Formula	Space group	Method	ΔHf [eV atom⁻¹]
Eu₃O₇Ru	Cmcm	DFT-r2SCAN	-2.58